At the rev-vdW-DF2 level, SiHI2 adsorbed on Ru/Si-terminated CsCl-type RuSi(110) precovered with 5.1 I per nm² (0.97 nm² cell) shows a shortest interfacial Si–Ru bond, adsorbate Si to surface Ru of 2.42 Å, a shortest interfacial H–Ru bond, adsorbate H to surface Ru of 1.72 Å, a largest I-Si bond length inside the adsorbate of 2.50 Å and an adsorbate Si–H bond length of 1.71 Å.
At the rev-vdW-DF2 level, SiH₃* on Cl-precovered Ru(0001), 5.9 Cl nm⁻² (lateral cell area: 1.02 nm²) shows a shortest interfacial Si–Ru bond, adsorbate Si to surface Ru of 2.35 Å, a shortest interfacial H–Ru bond, adsorbate H to surface Ru of 1.70 Å and a largest Si-H bond length inside the adsorbate of 1.81 Å.